First-principles data

With rev-vdW-DF2, we obtain for the band of the scissor of BH2 bonded to Si (one mode per cell) at the reacting site after the step BH3(g) → BH2* + H* (at the two atoms of one dimer (bare Si and bare Si)) on clean (001) surface of Si0.25Ge0.75, 2×1-reconstructed (2.5 nm² surface cell) (remark: the product may have lower forms) a harmonic vibrational frequency of 1064 cm-1. Calculations on a Si interstitial (Si_i) in 3C-SiC [F-43m, #216] (3C polytype, charge +2, spin 1, about C3v symmetry, nucleus: Si with 4 C at 1.82 to 2.01 Å and 1 Si at 2.38 Å, 2.38 Å from the atom with the most spin, mean of 3 alike) with DFT-HSE06 (remark: the ground state is unsure; the cell is far too small for this state; the isotropic part lacks core polarization) yield an isotropic hyperfine constant a(²⁹Si) of -2.30 MHz and a silicon-29 dipolar hyperfine coupling constant (A∥ − A_iso)/2 of -0.67 MHz. Calculations on the reaction Ga(NMe2)* + 2 F* → GaF2(NMe2)(g) at the added Ga atom (originally bonded to 6 F) on GaF3(01-12) with a single extra GaF3 formula unit (2.01 nm² supercell) with ωB97M-V//r²SCAN+rVV10 (remark: not checked against measurements; a state may be metastable) yield an E_des(etch product) of 3.44 eV. Calculations on a Ga atom (with a share of the trapped electrons; neighbours O at 1.88, 1.93 and 1.94 Å; nearest metal Zn at 2.40 Å; 1.53 Å from the defect) at an O vacancy with one H 3.6 Å away (charge -1; as H on metal; the missing O was bonded to 2 In and 1 Zn; the metals nearest to the vacant site are Zn at 1.4 Å, Ga at 1.5 Å, In at 2.4 Å, Zn at 2.9 Å and Zn at 3.5 Å) in amorphous InGaZnO4 cooled from the melt at 3 K/ps with r²SCAN ΔSCF (remark: not checked against measurements; a learned potential made the glass; metals trap two of the electrons, and in HSE06 such forms are almost never as stable as charge +1; without the cell's charged background, about 0.2 eV higher per unit of positive charge) yield a Ga 2p core-level shift (CLS) from the mean Ga binding energy in the pristine film of -0.37 eV. With r²SCAN-D4//ωB97X-D3(BJ), we obtain for the protonolysis reaction HfF4(g) + HBr(g) → HfBrF3(g) + HF(g) (remark: the same calculation in ωB97M-V missed its lab check on transition metals' reaction enthalpies) a ΔH_rxn at 298 K of 26.5 kJ mol⁻¹. Calculations on the band of the Si-N stretch of NH2 bonded to Si (3 modes per cell) at the reacting site before the step N-H* + SiMe3(NMe2) → N-SiMe3* + HNMe2 on NH2/H-terminated Si(100)-(2×1) (one of each per dimer, all NH2 on the same side of the dimer row) (1.2 nm² surface cell) with r²SCAN+rVV10 yield an intensity-weighted mean harmonic frequency of 810 cm-1 and a vibrational wavenumber in the harmonic approximation with hydrogen exchanged for deuterium of 770 cm-1. Calculations on a PbSnSSe monolayer of the SnS structure type whose top side carries Sn and Se and whose bottom side carries Pb and S (lowest form kept from a search in a 2×2 cell, on the polar form's lattice, space group Pm) with r²SCAN+rVV10 (remark: not checked against measurements; only roughly relaxed, and may have returned to the polar or another known form) yield a ΔE vs. the polar structure of 0.00 meV per 4-atom cell, a magnitude of the vacuum-level difference across it of 0.79 V and a distance between the top and bottom atomic planes of 2.85 angstrom. With HSE06 on r²SCAN geometries, we obtain for zinc-blende SiC (3C, F-43m) with 3.12% Pb substitution on the Si sublattice (1.5×10²¹ dopants/cm³) (non-SOC calculation, ordered array of neutral impurities, host at its undoped r2SCAN lattice constants) (remark: this method missed its lab check) a theoretical doped-minus-undoped band gap difference using the host-like band edges of 0.000 eV. Calculations on an O vacancy with 2 neighboring O replaced by 2 N, near the a-La2O3/a-SiO2 interface (1.8 Å into the a-La2O3 from interface 1) with DFT-HSE06 (remark: one site in one model; involves a charge at which two N have bonded as N2 or its anion; the defect moves or rebonds away from this site; this method missed its lab check) yield an isotropic 139La hyperfine splitting constant of the atom bearing the most spin density, in the +1 charge state of 340.0 MHz. Calculations on O-deficient orthorhombic Pca2_1 ZrO2 with uncompensated vacancies on 1.56% of the O sites ((001) film at -2% biaxial strain, Zr32O63 cell, lowest unconstrained path found for polarization reversal in 32 formula units) with HSE06 on r²SCAN+rVV10 geometries yield a theoretical band gap (at the transition state) of 2.60 eV. With rev-vdW-DF2, we obtain for adsorbed MoBr2 + adsorbed H → adsorbed MoBr + adsorbed HBr on Si-terminated Mo5Si3(110) (remark: this method puts whole depositions too far uphill) a reaction energy at infinite separation of the adsorbed species of 2.51 eV. Calculations on an N vacancy near the interface of Al2O3 on Al0.25Ga0.75N(0001) (0.9 Å into the Al0.25Ga0.75N from interface 2, the N face, (000-1), of Al0.25Ga0.75N against Al2O3, at a site bonded to 1 Al + 3 Ga) with DFT-r2SCAN (remark: one site in one model; a metastable level in HSE06; the defect moves or rebonds away from this site; includes a wider rearrangement of the stack; not converged with the cell's size; the same calculation in HSE06 missed its lab check) yield a +3/+2 trap level above the Al0.25Ga0.75N valence band edge of 0.73 eV. With transition-state theory on PBE0-D3(BJ) on r²SCAN+rVV10 geometries, we obtain for one NO molecule in amorphous SiO2 of ordinary density, built by bond switching (remark: not checked against measurements; the glass is a bond-switching model; the search can miss sites where the gas takes an electron or reacts; uncertain by an order of magnitude or more; a real film may be far more permeable; in some cells one of the path's saddles is unconfirmed, so the barrier may be too low) a median log10 gas permeability over 5 cells (mol·m⁻¹·s⁻¹·Pa⁻¹, dilute limit, 25 °C) of -26.0, a median log10 gas permeability over 5 cells (mol·m⁻¹·s⁻¹·Pa⁻¹, dilute limit, 200 °C) of -22.1, a median log10 gas permeability over 5 cells (mol·m⁻¹·s⁻¹·Pa⁻¹, dilute limit, 400 °C) of -20.1 and a median log10 gas permeability over 5 cells (mol·m⁻¹·s⁻¹·Pa⁻¹, dilute limit, 900 °C) of -17.9. With G0W0@ωB97X-D3(BJ)//ωB97X-D3(BJ), we obtain for gaseous SeH(SiMe3) (name: hydrido(trimethylsilyl)selenium) an electron binding energy of occupied level 1, numbered downward from the highest with degenerate levels taken together of 8.9 eV, an electron binding energy of occupied level 2, numbered downward from the highest with degenerate levels taken together of 10.4 eV, an electron binding energy of occupied level 3, numbered downward from the highest with degenerate levels taken together of 11.3 eV, an electron binding energy of occupied level 4, numbered downward from the highest with degenerate levels taken together of 12.9 eV, an electron binding energy of occupied level 5, numbered downward from the highest with degenerate levels taken together of 13.8 eV and an electron binding energy of occupied level 6, numbered downward from the highest with degenerate levels taken together of 14.1 eV. With r²SCAN+rVV10, we obtain for a single B atom adsorbed on W(211) (remark: this method missed its lab check on barriers; the saddle lies beneath the surface; the program warned about an electronic state; the slab's magnetism may be an artefact) an activation energy for surface diffusion by hopping, second-lowest-barrier direction of 1.660 eV. With rev-vdW-DF2 on r²SCAN+rVV10 geometries, we obtain for the reaction In-O + H2 → In-H + H-O of one molecule with one In-O bond in amorphous In2O3 (at one 2.13 Å bond picked for a low transition state, with the attacked In bonded to 5 O, and the leaving O to 4 In at angles of 102°, 112° and 141° to the bond) (remark: barely checked against measurements; a learned potential made the glass; other bonds change too; probably about 0.2 eV too low, to judge by coupled cluster on molecules; the search is unsure in glasses with a metal; reducing the cations instead may be far more favourable; includes a lasting rearrangement of the glass) an E(TS) − E(free molecule) − E(empty glass) of 1.02 eV.